At the HSE06 ΔSCF on r2SCAN+rVV10 geometries level, a C atom (bonded to H, O and 2 C) of intact adsorbed iPrOH on bare Si(100), with buckled dimers (p(2×2)) (coverage 0.85 per nm²) (remark: less sure, as electrons probably drifted into a level that the hole pulls down) shows a C 1s binding energy (referenced to the vacuum level of the adsorbate-free surface, calibrated to one measured line) of 292.52 eV. At the r2SCAN ΔSCF on r2SCAN+rVV10 geometries level, a C atom (in CH2O; bonded to 2 H and O, and to O of the surface) of reacted HCHO (turned into CH3O2 (with OH from the slab, on Hf)) on amorphous HfO2 with 6.7 OH per nm² (coverage 0.84 per nm²) (remark: its lab check passed, but had no case like this; one small patch, and a learned potential made the glass; other products may be lower) shows a C 1s binding energy (referenced to the vacuum level of the adsorbate-free surface, calibrated to one measured line) of 291.93 eV. At the PBEsol ΔSCF on r2SCAN+rVV10 geometries level, a C atom (bonded to 3 H and N; C-N 1.47 Å; one of 6 alike) of intact adsorbed Ti(NMe2)4 on bare (110) face of RuAl (coverage 1.00 per nm²) (remark: its lab check passed, but had no case like this) shows a C 1s core-electron binding energy (CEBE) from EF on a scale anchored to one measured line of 285.36 eV. At the r2SCAN ΔSCF on r2SCAN+rVV10 geometries level, a C atom (in C6H8Ru; bonded to H, 2 C and Ru; one of 4 alike) of reacted (benzene)(1,3-cyclohexadiene)ruthenium (split into C6H8Ru (on Mo and O) and C6H6 (with no bond to the surface)) on Mo(110)-(2×1)-O (θ = 1/2, 3-fold hollow sites) (coverage 0.89 per nm²) (remark: its lab check passed, but had no case like this; other products may be lower) shows a C 1s core-electron binding energy (CEBE) from EF on a scale anchored to one measured line of 284.26 eV. At the HSE06 ΔSCF on r2SCAN+rVV10 geometries level, a C atom (in C5H8O2; bonded to 3 H and C; one of 2 alike) of reacted acetylacetone (enol) (turned into C6H11O2 (with CH3 from the slab, on Si)) on α-cristobalite SiO2(101) with 4.9 Si-CH3 per nm² (coverage 0.61 per nm²) (remark: its lab check passed, but had no case like this; other products may be lower) shows a C 1s binding energy (referenced to the vacuum level of the adsorbate-free surface, calibrated to one measured line) of 289.50 eV. At the RPBE ΔSCF on r2SCAN+rVV10 geometries level, a C atom (in CO; bonded to O, and to 3 Ru of the surface) of reacted RuCpEt(CO)2 (split into C8H10ORu (on Ru) and CO (on Ru)) on bare Ru(0001) (coverage 0.99 per nm²) (remark: its lab check passed, but had no case like this; other products may be lower) shows a C 1s core-electron binding energy (CEBE) from EF on a scale anchored to one measured line of 284.91 eV. According to r2SCAN ΔSCF on r2SCAN+rVV10 geometries, a C atom (bonded to 3 H and C; the highest in binding energy of 3 such) of gaseous di-sec-butylamine (HNsBu2) (isolated molecule) has an EB(C 1s) (E_vac = 0, calibrated to one experimental line) of 290.52 eV, a C 1s binding energy shift relative to C bonded to 4 H in gas-phase CH₄ of -0.32 eV, an initial-state part of BE(C 1s) − BE(1s of C bonded to 4 H in CH₄ gas) of 0.34 eV and a C 1s final-state shift (screening part only) vs. C bonded to 4 H in CH₄(g) of -0.66 eV. At the HSE06 ΔSCF on r2SCAN+rVV10 geometries level, a C atom (bonded to 3 H and C; one of 2 alike) of intact adsorbed acetylacetone (enol) on amorphous Al₂O₃ with a surface fluorine density of 7.2 nm⁻² (coverage 0.90 per nm²) (remark: its lab check passed, but had no case like this; one small patch, and a learned potential made the glass; the surface is metastable, as it has a lower form) shows a C 1s binding energy (referenced to the vacuum level of the adsorbate-free surface, calibrated to one measured line) of 291.66 eV. At the PBEsol ΔSCF on r2SCAN+rVV10 geometries level, a C atom (bonded to H, N and 2 C; C-N 1.45 Å, C-C 1.52 to 1.53 Å) of gaseous N,N'-diisopropylformamidine (HiPr-fmd) (isolated molecule) shows an EB(C 1s) (E_vac = 0, calibrated to one experimental line) of 291.00 eV and a C 1s binding energy shift relative to C bonded to 4 H in gas-phase CH₄ of 0.16 eV. According to r2SCAN ΔSCF on r2SCAN+rVV10 geometries, a C atom (bonded to 2 H, O and C; one of 4 alike) of gaseous tetraethoxohafnium (Hf(OEt)4) (isolated molecule) (remark: its lab check passed, but lacked some of these elements) has an EB(C 1s) (E_vac = 0, calibrated to one experimental line) of 291.82 eV, a C 1s binding energy shift relative to C bonded to 4 H in gas-phase CH₄ of 0.97 eV, an initial-state part of BE(C 1s) − BE(1s of C bonded to 4 H in CH₄ gas) of 1.74 eV and a C 1s final-state shift (screening part only) vs. C bonded to 4 H in CH₄(g) of -0.77 eV. At the PBEsol ΔSCF on r2SCAN+rVV10 geometries level, a C atom (in CH3; bonded to 3 H, and to In of the surface) of reacted AlMe3 (split into C2H6Al (on O and Zn) and CH3 (on In)) on pristine am-InGaZnO₄ surface (coverage 0.86 per nm²) (remark: its lab check passed, but had no case like this; one small patch, and a learned potential made the glass; other products may be lower) shows a C 1s binding energy (referenced to the vacuum level of the adsorbate-free surface, calibrated to one measured line) of 289.55 eV. According to RPBE ΔSCF on r2SCAN+rVV10 geometries, a C atom (in C4F6; bonded to 2 F and 2 C; one of 2 alike) of reacted octafluorocyclobutane (split into C4F6 (on Ta) and 2 × F (on Ta)) on clean, distorted cubic TaN(100) surface (coverage 0.65 per nm²) (remark: its lab check passed, but had no case like this; the thin slab distorts; the surface is metastable, as it has a lower form; the slab is probably too thin, so it may be 0.4 eV off; other products may be lower) has a C 1s core-electron binding energy (CEBE) from EF on a scale anchored to one measured line of 290.63 eV. According to r2SCAN ΔSCF on r2SCAN+rVV10 geometries, a C atom (bonded to 3 H and Si; one of 3 alike) of intact adsorbed SiMe3(NMe2) on bare Ir(111) (coverage 0.98 per nm²) (remark: its lab check passed, but had no case like this) has a C 1s core-electron binding energy (CEBE) from EF on a scale anchored to one measured line of 283.75 eV. At the r2SCAN ΔSCF on r2SCAN+rVV10 geometries level, a C atom (bonded to H and 2 C, and to Ti of the surface) of intact adsorbed MgCp2 on pristine (001) facet of C54-type TiSi₂ (coverage 0.64 per nm²) (remark: its lab check passed, but had no case like this; the thin slab distorts; the surface is metastable, as it has a lower form; partly dissociated, with a bond stretched by over 18%) shows a C 1s core-electron binding energy (CEBE) from EF on a scale anchored to one measured line of 284.13 eV. At the r2SCAN ΔSCF on r2SCAN+rVV10 geometries level, a C atom (bonded to 3 H and N; one of 6 alike) of gaseous tris(dimethylamido)(methyl)tin (SnMe(NMe2)3) (isolated molecule) shows an EB(C 1s) (E_vac = 0, calibrated to one experimental line) of 290.85 eV, a C 1s binding energy shift relative to C bonded to 4 H in gas-phase CH₄ of 0.01 eV, an initial-state part of BE(C 1s) − BE(1s of C bonded to 4 H in CH₄ gas) of 0.87 eV and a C 1s final-state shift (screening part only) vs. C bonded to 4 H in CH₄(g) of -0.86 eV. According to HSE06 ΔSCF on r2SCAN+rVV10 geometries, a C atom (in C4H12NSi; bonded to 3 H and N; one of 2 alike) of reacted SiMe3(NMe2) (split into C4H12NSi (on Ga and N) and CH3 (on Ga)) on bare (10-10) face of GaN (coverage 1.01 per nm²) (remark: its lab check passed, but had no case like this; other products may be lower) has a C 1s binding energy (referenced to the vacuum level of the adsorbate-free surface, calibrated to one measured line) of 291.27 eV. According to r2SCAN ΔSCF on r2SCAN+rVV10 geometries, a C atom (in C3H9Si; bonded to 3 H and Si, and to Al of the surface) of reacted SiMe4 (split into C3H9Si (on Al and N) and CH3 (on Al)) on bare (10-10) face of AlN (coverage 1.08 per nm²) (remark: its lab check passed, but had no case like this; other products may be lower) has a C 1s binding energy (referenced to the vacuum level of the adsorbate-free surface, calibrated to one measured line) of 289.83 eV. At the r2SCAN ΔSCF on r2SCAN+rVV10 geometries level, a C atom (bonded to 3 H and N; one of 4 alike) of intact adsorbed SiMe2(NMe2)2 on bare Cu(111) (coverage 1.14 per nm²) (remark: its lab check passed, but had no case like this; the hole is probably overscreened in this small cell) shows a C 1s core-electron binding energy (CEBE) from EF on a scale anchored to one measured line of 285.91 eV. At the PBEsol ΔSCF on r2SCAN+rVV10 geometries level, a C atom (in C9H24HfN3; bonded to 2 H, N and C; one of 3 alike) of the adsorbed product of the step N-H* + Hf(NEtMe)4 → N-Hf(NEtMe)3* + HNEtMe on (0001)-oriented β-Si₃N₄ with surface concentrations of 6.0 × 10¹⁴ NH₂/cm² and 6.0 × 10¹⁴ NH/cm² (coverage 0.67 per nm²) (remark: its lab check passed, but had no case like this; the product may have lower forms) shows a C 1s binding energy (referenced to the vacuum level of the adsorbate-free surface, calibrated to one measured line) of 289.46 eV. According to PBEsol ΔSCF on r2SCAN+rVV10 geometries, a C atom (bonded to H, C and N, and to Ti of the surface; one of 2 alike) of intact adsorbed pyridine on bare (100) face of TiN (coverage 0.86 per nm²) (remark: its lab check passed, but had no case like this) has a C 1s core-electron binding energy (CEBE) from EF on a scale anchored to one measured line of 285.03 eV. At the r2SCAN ΔSCF on r2SCAN+rVV10 geometries level, a C atom (in C2H5S; bonded to 3 H and C) of the adsorbed product of the step OH* + EtSH → SEt* + H2O on anatase TiO₂(001) hydroxylated to 4.7 terminal OH groups/nm² (coverage 0.78 per nm²) (remark: its lab check passed, but had no case like this; the real surface's full reconstruction is left out; the product may have lower forms) shows a C 1s binding energy (referenced to the vacuum level of the adsorbate-free surface, calibrated to one measured line) of 289.83 eV. At the r2SCAN ΔSCF on r2SCAN+rVV10 geometries level, a C atom (bonded to H, 2 C and Ru; C-C 1.41 to 1.43 Å, C-Ru 2.28 Å; one of 3 alike) of intact adsorbed Ru(EtCp)2 on Rh(111) (clean surface) (coverage 1.01 per nm²) (remark: its lab check passed, but had no case like this; partly dissociated, with a bond stretched by over 18%) shows a C 1s core-electron binding energy (CEBE) from EF on a scale anchored to one measured line of 284.63 eV. According to r2SCAN ΔSCF on r2SCAN+rVV10 geometries, a C atom (bonded to 3 H and C; one of 4 alike) of gaseous tetraethyltin (SnEt4) (isolated molecule) has an EB(C 1s) (E_vac = 0, calibrated to one experimental line) of 290.35 eV, a C 1s binding energy shift relative to C bonded to 4 H in gas-phase CH₄ of -0.49 eV, an initial-state part of BE(C 1s) − BE(1s of C bonded to 4 H in CH₄ gas) of 0.31 eV and a C 1s final-state shift (screening part only) vs. C bonded to 4 H in CH₄(g) of -0.80 eV. According to RPBE ΔSCF on r2SCAN+rVV10 geometries, a C atom (bonded to H, C and S, and to Si of the surface) of intact adsorbed thiophene on bare NiSi(010), in the setting Pnma, whose b is the shortest axis (coverage 0.89 per nm²) (remark: its lab check passed, but had no case like this; the thin slab distorts; the surface is metastable, as it has a lower form) has a C 1s core-electron binding energy (CEBE) from EF on a scale anchored to one measured line of 284.85 eV.